crystal  space group  case  functional  remark  result
shorted ferroelectric capacitor with P4mm KNbO3(001) meeting the terminal Ni plane of NiAl(001) at both interfaces  -  N = 16 cation planes, terminations NbO2 (bottom) and KO (top), NiAl electrodes, CsCl structure, in-plane lattice set by the film, sharp interfaces, single domain, P toward the top interface  r²SCAN+rVV10  not checked against measurements; sensitive to the k-mesh; carriers spilled into the film in r2SCAN+rVV10, so barriers and fields reflect a pinned band edge, not the interface  electric displacement field at the center of the film 35.8 μC cm⁻²
bare θ-TaN(0001), ending in Ta  -  Cl atom (in Cl2Hf; bonded to Hf, and to Ta of the surface; one of 2 alike) of reacted HfCl4 (split into Cl2Hf (on Ta) and 2 × Cl (on Ta)), at a coverage of 1.12/nm²  r²SCAN+rVV10  the surface is metastable, as it has a lower form; other products may be lower  chlorine–hafnium bond length 2.47 Å; Cl(adsorbate)-Ta(surface) bond distance 2.68 Å; height above the topmost non-hydrogen atom of the adsorbate-free surface 2.8 Å
C on O's site with added H near the interface of amorphous HfO2 on amorphous InGaZnO4  -  0.9 Å into the amorphous InGaZnO4 from interface 1  HISS  one site in one model; includes a wider rearrangement of the stack; not checked against measurements  binding energy Eb referenced to an isolated H atom, positive for a bound state, with the defect charge unchanged at +2 0.98 eV; binding energy Eb referenced to an isolated H atom, positive for a bound state, with the defect charge unchanged at +1 2.33 eV; binding energy Eb referenced to an isolated H atom, positive for a bound state, with the defect charge unchanged at 0 1.57 eV; binding energy Eb referenced to an isolated H atom, positive for a bound state, with the defect charge unchanged at -1 4.32 eV
phosphosilicate glass with one P to eight Si (modelled as Si32P4O74)  -  reaction P=O + H2 → P(H)-OH of one molecule with one P=O bond, at one 1.45 Å bond picked for a low product, with the attacked P bonded to 4 O, and the double bond's O to 1 P  transition-state theory on r²SCAN+rVV10  not checked against measurements; the glass is a bond-switching model; other bonds change too; the highest of 2 saddles; rough, as the saddle's unstable mode wasn't resolved; a higher saddle may lie on the way; no tunnelling or back reaction  base-10 logarithm of the ZPE-inclusive rate prefactor in s⁻¹ at 25 °C 8.9; log10(k/s⁻¹) at 400 °C, with the molecule already next to the bond -3.9; lg r at 400 °C (reaction frequency r per bond in s⁻¹, gas uptake equilibrated at 1 bar) -8.1; base-10 logarithm of the ZPE-inclusive rate prefactor in s⁻¹ at 400 °C 9.7; log10(k/s⁻¹) at 900 °C, with the molecule already next to the bond 2.0; lg r at 900 °C (reaction frequency r per bond in s⁻¹, gas uptake equilibrated at 1 bar) -2.2
In-Ga-O in the amorphous phase (In:Ga at. ratio 3:1)  -  In atom (neighbours O at 2.08, 2.14, 2.19, 2.22, 2.22 and 2.23 Å; nearest metal In at 3.15 Å; 2.58 Å from the defect) at interstitial H (charge +1; as a hydroxyl; nearest metals In at 2.6 Å, In at 2.6 Å, In at 2.6 Å, In at 2.8 Å and In at 3.2 Å)  LAK on r²SCAN geometries  such values missed their lab check, which had only other elements; a learned potential made the glass; includes a lasting rearrangement of the glass  C_Q(¹¹⁵In) -116 MHz; EFG asymmetry parameter η 0.87
reaction N2H4* → 2 NH2* on Ru(0001) precovered with 1.9 chd per nm²  -  1.59 nm² cell, chd: 1,3-cyclohexadiene  harmonic transition-state theory on r²SCAN+rVV10//rev-vdW-DF2  the same calculation in rev-vdW-DF2 missed its lab check on clean surfaces' barriers; any barrier to entering the layer is left out  log10 of the reactive uptake coefficient at 300 °C, excluding site blocking by the layer 0.0
beta-Ga2O3  C2/m  Li on Ga's site next to a vacancy of O, charge +2, spin 1, on the Ga site with 4 O at a mean 1.84 Å and the O site with 3 Ga at a mean 1.91 Å, about Cs symmetry, nucleus: Ga with 6 O at 1.94 to 2.12 Å, 3.45 Å from the atom with the most spin, mean of 2 alike  r²SCAN on HSE06 geometries  -  ⁶⁹Ga quadrupole coupling constant -19.6 MHz; spin-up minus spin-down electron count in the atom's Voronoi cell -0.002 electrons
wurtzite aluminium nitride  P63mc, no. 186  Cr_Al defect, charge +2, spin 1/2, about Cs symmetry, nucleus: N with 1 Cr at 1.79 Å and 3 Al at 1.97 to 2.03 Å, 1.79 Å from the atom with the most spin  r²SCAN on HSE06 geometries  in a test radical the isotropic part was over 25% off the all-electron value  isotropic hyperfine parameter A_iso of ¹⁴N -4.11 MHz; ¹⁴N anisotropic hyperfine constant b (A∥ = a + 2b) 2.10 MHz